Boltzmann equation in r2SCAN+U, with Al's mass set to 55.9 predicts that LaAl3(BO3)4 (R32) (temperature: 600, mass of: Al, mass: 55.9) has a directionally averaged κL at 600 K from the r2SCAN+U phonon BTE with one element's mass altered of 4.22 W m⁻¹ K⁻¹, a phonon thermal conductivity κph in the best heat-conducting direction at 600 K with the mass of one atomic species altered (Boltzmann transport, r2SCAN with a Hubbard U correction) of 4.35 W m⁻¹ K⁻¹, a κ_lat along the lowest-conductivity axis (T = 600 K, BTE, r²SCAN+U, mass of one atomic species changed) of 3.97 W m⁻¹ K⁻¹, a lattice thermal conductivity anisotropy ratio κ_max/κ_min at 600 K (BTE, r2SCAN+U, one element's mass changed) of 1.09, an average isotopically pure lattice thermal conductivity at 600 K (BTE, r2SCAN+U, atomic mass of one element modified) of 4.26 W m⁻¹ K⁻¹ and an average phonon linewidth-to-frequency ratio at 600 K from the r2SCAN+U Boltzmann transport equation with the mass of one element modified of 2.60 %.
Boltzmann equation in r2SCAN+U, with La's mass set to 45 gives huntite-type LaFe3(BO3)4 (temperature: 600, mass of: La, mass: 45.0) (remark: without scattering by spins) a directionally averaged κL at 600 K from the r2SCAN+U phonon BTE with one element's mass altered of 2.65 W m⁻¹ K⁻¹, a phonon thermal conductivity κph in the best heat-conducting direction at 600 K with the mass of one atomic species altered (Boltzmann transport, r2SCAN with a Hubbard U correction) of 2.70 W m⁻¹ K⁻¹, a κ_lat along the lowest-conductivity axis (T = 600 K, BTE, r²SCAN+U, mass of one atomic species changed) of 2.54 W m⁻¹ K⁻¹, a lattice thermal conductivity anisotropy ratio κ_max/κ_min at 600 K (BTE, r2SCAN+U, one element's mass changed) of 1.06, an average isotopically pure lattice thermal conductivity at 600 K (BTE, r2SCAN+U, atomic mass of one element modified) of 2.67 W m⁻¹ K⁻¹ and a κL along a at 600 K (r2SCAN+U BTE, one element's mass changed) of 2.70 W m⁻¹ K⁻¹.